GaAl7N8 (Cm), Mo on Al's site, an ordered alloy, on the 4b site with 4 N neighbours at a mean 1.89 Å
functional: HSE
nearest-neighbour Mo–N distance, charge state +3: 1.84 angstrom
displacement of Mo from the lattice site in charge state +3: 0.03 angstrom
nearest-neighbour Mo–N distance, charge state +2: 1.90 angstrom
displacement of Mo from the lattice site in charge state +2: 0.07 angstrom
nearest-neighbour Mo–N distance, charge state +1: 1.96 angstrom
displacement of Mo from the lattice site in charge state +1: 0.13 angstrom